* pristine Cu(111), intact adsorbed NbF5, adsorbed at an areal density of 1.14/nm²: r²SCAN on r²SCAN+rVV10 geometries Φ (with adsorbate) 5.14 eV